Computed values

## rutile GeO2 (P4_2/mnm), complex formed by F substituting for O and a Ge vacancy, charge -2, spin 1/2, about Cs symmetry, nucleus: Ge with 6 O at 1.74 to 1.97 Å, 1.91 Å from the atom with the most spin
DFT-HSE06 results
e²qQ/h of ⁷³Ge: 35.6 MHz
asymmetry of the EFG tensor: 0.24
spin density integrated over the atom's Voronoi cell: -0.008 electrons
s-projected spin magnetization within the atom's PAW sphere: -0.004 electrons
net p-electron spin within the atom's projector augmented-wave sphere: -0.009 electrons
Nd↑ − Nd↓ in the atom's PAW sphere: -0.001 electrons